When Y3Mg3Pt2Ag (P-62m) is calculated with r²SCAN, the interband part of Im ε(ω) at a photon energy of 3 eV is 8.9 and the interband part of Im ε(ω) at a photon energy of 5 eV is 5.3.
We ran r²SCAN on RbZn3F9 (P6/mmm) and found that its Rb 4p orbital occupancy per atom is 6.0, its centre of gravity of the occupied Rb 4p states with respect to the Fermi energy is -7.54 eV, its Zn 3d orbital occupancy per atom is 9.7, its centre of gravity of the occupied Zn 3d states with respect to the Fermi energy is -4.22 eV, its F 2p orbital occupancy per atom is 5.7 and its centre of gravity of the occupied F 2p states with respect to the Fermi energy is -2.16 eV.